Computed values

When TaCo2 [Fd-3m, No. 227] (at 6 GPa) is calculated with r²SCAN, the magnetic moment is 1.03 μB/atom.
We ran DFT-LDA on B2 TiAu [Pm-3m] (remark: doubtful) and found that its magnetic moment is 0.00 μB/atom.
When Au3Ni5 [I-4m2] is calculated with r²SCAN, the magnetic moment is 0.39 μB/atom.
When Mn4Co8ZnIn3 [Pm-3m, No. 221] (-0.5% biaxial strain in the (110) plane) is calculated with HSE, the magnetic moment is 1.76 μB/atom.
When Co6Fe3Al2In [Immm] is calculated with GGA-PBEsol, the magnetic moment is 1.25 μB/atom.
When Mn2Cu2N [P4/mmm, No. 123] is calculated with GGA-PBEsol, the magnetic moment is 1.20 μB/atom.
We ran optB86b-vdW+SOC on MgZrIrCo [P4/nmm, No. 129] and found that its magnetic moment is 0.10 μB/atom.
We ran TM on Co7Pd [P-6m2] (-0.5% biaxial strain in the (10-10) plane) and found that its magnetic moment is 1.49 μB/atom.
We ran r²SCAN on OsInO4 [P2_1/c, No. 14] and found that its magnetic moment is 0.42 μB/atom.
We ran r²SCAN on Ti2Cu3Al [Cmmm, No. 65] and found that its magnetic moment is 0.30 μB/atom.
We ran GGA-PBEsol on hcp Ni [P63/mmc] (+3% uniaxial strain along [0001]) (remark: doubtful) and found that its magnetic moment is 0.62 μB/atom. Experimentally, unstrained Ni (fcc, Fm-3m) has a saturation moment per atom of 0.604 μB.
When MnFe2Pt2Pd [P4/mmm, No. 123] (on the lattice of MnFe2Pt2Ni) is calculated with revTPSS, the magnetic moment is 1.81 μB/atom.
When infinite-layer LaNiO2 is calculated with r2SCAN+SOC (remark: doubtful), the magnetic moment is 0.23 μB/atom.
We ran TASK on Ni2Ti3O8 [C2/m] and found that its magnetic moment is 0.31 μB/atom.
We ran PBEsol+U+SOC on NaCrS2 [P-3m1, No. 164] and found that its magnetic moment is 0.75 μB/atom.
We ran r²SCAN on TiCo8 [I4/mmm, No. 139] (-2.4% uniaxial strain along [001]) (remark: doubtful) and found that its magnetic moment is 1.35 μB/atom.
When HfMnCoRh [F-43m] (-0.5% uniaxial strain along [001]) is calculated with r²SCAN, the magnetic moment is 1.27 μB/atom.
We ran HSE on LaCoNb2O7Br [P4/mmm, No. 123] (+1.5% biaxial strain in the (001) plane) and found that its magnetic moment is 0.25 μB/atom.
We ran r²SCAN on Co2BC3 [Fmmm] (remark: doubtful) and found that its magnetic moment is 0.40 μB/atom.
We ran optB86b-vdW+U+SOC on UNCl [P4/nmm, No. 129] and found that its magnetic moment is 0.49 μB/atom.
When BeMnO2 [I-42d, No. 122] (on the lattice of BeCdO2) is calculated with RS-DDH, the magnetic moment is 1.25 μB/atom.
When NdAlH6 [R-3m, No. 166] is calculated with PBEsol+U+SOC (remark: not the ground state), the magnetic moment is 0.37 μB/atom.
We ran rVV10 on FeCo4Mn [P6/mmm, No. 191] and found that its magnetic moment is 1.99 μB/atom.
When Mn2Ga2S5 [P6_3/mmc, No. 194] is calculated with HSE (remark: not the ground state), the magnetic moment is 1.11 μB/atom.